Computed values

hydroxylated α-Al2O3(0001), with 15.3 bridging OH per nm², reaction O-H* + AlMeCl2 → O-AlCl2* + CH4 (first ligand exchange), simulation cell of area 1.37 nm² by r2SCAN+rVV10 (remark: not checked against measurements) -> adsorption energy before reaction (negative if bound) -2.48 eV, reaction energy (from the separated reactants to the separated products) -3.12 eV, reaction energy (from the separated reactants to the separated products, at the best site found) -3.44 eV, reaction energy (from the separated reactants to the adsorbed products, before desorption) -3.36 eV, desorption energy of the gaseous product 0.24 eV
(2×1)-reconstructed Ge(100) carrying one I on every dimer atom, etch step (*Ge)2(*GeI)GeI + Cl2(g) → (*Ge)2GeICl + *GeICl (Cl2 breaking the Ge-Ge dimer bond), cell area 1.28 nm² by HSE06-D3(BJ)//r2SCAN+rVV10 (remark: not checked against measurements) -> adsorption energy before reaction (negative if bound) -0.26 eV, reaction energy (from the separated reactants to the product) -0.39 eV, reaction energy (from the separated reactants to the product, at the best site found) -0.78 eV
silanol-terminated SiO2(101) in the α-cristobalite structure, α_OH = 4.9 OH/nm² (single silanols only), reaction O-GaCl2* + H → O-GaCl* + HCl (ligand's removal by a hydrogen atom; following O-H* + GaCl3 → O-GaCl2* + HCl; the grafted Ga is bonded to one O and one OH of the surface), surface supercell of 1.63 nm² by r2SCAN+rVV10 (remark: not checked against measurements) -> adsorption energy before reaction (negative if bound) -0.10 eV, reaction energy (from the separated reactants to the separated products) -0.01 eV, reaction energy (from the separated reactants to the adsorbed products, before desorption) -0.41 eV, desorption energy of the gaseous product 0.40 eV
HfF4 in the amorphous phase, ligand transfer F* + SiHCl(CH3)2 → H* + SiFCl(CH3)2, which hands H to a top Hf atom (originally bonded to 6 F), cell area 1.39 nm² by RPBE//r2SCAN+rVV10 (remark: not checked against measurements; one site of one small amorphous model) -> adsorption energy before reaction (negative if bound) 0.17 eV, reaction energy (from the separated reactants to the separated products) 0.91 eV, reaction energy (from the separated reactants to the adsorbed products, before desorption) 1.19 eV, desorption energy of the gaseous product -0.28 eV
OH/NH-terminated β-Si3N4(0001) (6.0 OH/nm², 6.0 NH/nm²), etch step (*N)2(*NH)SiF + HCl(g) → (*N)(*NH)SiClF + *NH (HCl breaking the Si-N back bond (to *N)), in-plane cell area of 1.50 nm² by HSE06-D3(BJ)//r2SCAN+rVV10 with a CCSD(T) cluster correction (remark: not checked against measurements; the surface is metastable, as it has a lower form) -> adsorption energy before reaction (negative if bound) -0.35 eV
Ir(111), with a quarter layer of O in fcc hollows (2×2), reaction Pt(MeCp)Me3 → Pt(MeCp)Me2* + Me* (dissociative adsorption), 1.02 nm² cell by r2SCAN+rVV10 (remark: not checked against measurements) -> adsorption energy before reaction (negative if bound) -1.32 eV, reaction energy (from the separated reactants to the product) -2.51 eV
H/Si(100)-(2×1) with H-Si-Si-H dimers, etch step (*Si)2(*SiH)Si(NH2) + HCl(g) → (*Si)2SiCl(NH2) + *SiH2 (HCl breaking the Si-Si dimer bond), in-plane cell area of 1.18 nm² by r2SCAN+rVV10 (remark: not checked against measurements; a proton is already shared or passed in the adsorbed state) -> adsorption energy before reaction (negative if bound) -0.65 eV
non-crystalline HfO2 with 6.7 surface OH per nm², reaction O-H* + Zr(NMe2)4 → O-Zr(NMe2)3* + HNMe2 (first ligand exchange), surface supercell of 1.19 nm² by HSE06-D3(BJ)//r2SCAN+rVV10 (remark: not checked against measurements; one patch of a glass that a learned potential made) -> adsorption energy before reaction (negative if bound) -2.20 eV, reaction energy (from the separated reactants to the separated products) -2.10 eV, reaction energy (from the separated reactants to the separated products, at the best site found) -2.54 eV, reaction energy (from the separated reactants to the adsorbed products, before desorption) -2.84 eV, desorption energy of the gaseous product 0.74 eV
clean Pd(111), reaction TiCl4 → TiCl3* + Cl* (dissociative adsorption), surface supercell of 1.05 nm² by rev-vdW-DF2//r2SCAN+rVV10 (remark: not checked against measurements; its electronic state is in doubt) -> adsorption energy before reaction (negative if bound) -1.63 eV, reaction energy (from the separated reactants to the product) -1.75 eV, reaction energy (from the separated reactants to the product, at the best site found) -1.89 eV
fluorinated rutile SnO2(110) slab with 9.3 surface F per nm², ligand transfer F* + TiCl4 → Cl* + TiFCl3, which hands Cl to a top Sn atom (originally bonded to 5 O and 1 F), cell area 1.29 nm² by r2SCAN+rVV10 (remark: not checked against measurements; sensitive to the slab's thickness) -> adsorption energy before reaction (negative if bound) -0.50 eV, reaction energy (from the separated reactants to the separated products) -0.44 eV, reaction energy (from the separated reactants to the adsorbed products, before desorption) -0.95 eV, desorption energy of the gaseous product 0.51 eV
Si0.5Ge0.5(100)-(2×1):H (one H per dimer atom), etch step (*Ge)(*Si)(*SiH)GeF + HF(g) → (*Ge)(*Si)GeF2 + *SiH2 (HF breaking the Ge-Si dimer bond), reacting Ge (pre-reaction bonds Ge–F 1.77, Ge–Si 2.40/2.46, Ge–Ge 2.44 Å), 2.46 Å bond broken, 1.22 nm² slab cell by HSE06-D3(BJ)//r2SCAN+rVV10 (remark: not checked against measurements; one random arrangement of the alloy) -> adsorption energy before reaction (negative if bound) -0.49 eV, reaction energy (from the separated reactants to the product) -0.60 eV
(110) face of GaP, otherwise bare, reaction AsH3(g) + CH3* → AsH2* + CH4(g) (exchange with a surface group; the molecule's H atom bonds to the surface group's C atom, and the rest of the molecule stays on the surface) at a surface Ga atom, an adjacent phosphorus terminated by hydrogen, lateral cell area 1.25 nm² by RPBE//r2SCAN+rVV10 (remark: not checked against measurements) -> adsorption energy before reaction (negative if bound) -0.13 eV, reaction energy (from the separated reactants to the separated products) -0.82 eV, reaction energy (from the separated reactants to the adsorbed products, before desorption) -0.63 eV, desorption energy of the gaseous product -0.18 eV